{"compound": "the reaction CH3OH* → CH3O* + H* on Ir(211) precovered with 1.6 (MeCp) per nm²", "system": "1.82 nm² cell", "method": "harmonic transition-state theory on rev-vdW-DF2", "remark": "this method missed its lab check on clean surfaces' barriers", "lg(k_fwd/s⁻¹) at 200 °C": 9.9, "lg(k_fwd/s⁻¹) at 300 °C": 10.4, "lg(k_fwd/s⁻¹) at 400 °C": 10.8, "log10 of the reverse rate constant in s⁻¹ at 300 °C, per site at unit coverages": 3.3}
{"compound": "bond-breaking step NH3* → NH2* + H* on chlorine-precovered rhodium (211), 5.6 Cl nm⁻²", "system": "1.07 nm² cell", "method": "harmonic transition-state theory on r2SCAN+rVV10//rev-vdW-DF2", "remark": "the same calculation in rev-vdW-DF2 missed its lab check on clean surfaces' barriers; the barrier may be too high, as the path starts above the reactants' lowest state; the layer rearranges into a higher form than its reference, and a lower one may exist; the slab's lower magnetic state isn't used", "lg(k_fwd/s⁻¹) at 200 °C": -2.9, "lg(k_fwd/s⁻¹) at 300 °C": -0.1, "lg(k_fwd/s⁻¹) at 400 °C": 1.8, "log10 of the reverse rate constant in s⁻¹ at 300 °C, per site at unit coverages": 4.1}
{"compound": "H2(ads) → 2 H(ads) on Mo(321) with 10.8 preadsorbed O atoms per nm²", "system": "1.11 nm² cell", "method": "harmonic transition-state theory on optB88-vdW//rev-vdW-DF2", "remark": "the same calculation in rev-vdW-DF2 missed its lab check on clean surfaces' barriers", "lg(k_fwd/s⁻¹) at 200 °C": 10.7, "lg(k_fwd/s⁻¹) at 300 °C": 11.1, "lg(k_fwd/s⁻¹) at 400 °C": 11.3, "log10 of the probability of reaction per impinging gas molecule at 300 °C, provided the layer does not block it": -0.2}